vdW-DF2 predicts that LiMgLa2Ru2Si4 in C222 (-1.5% biaxial strain in the (001) plane) has a mean atomic volume of 19.4 Å³ per atom.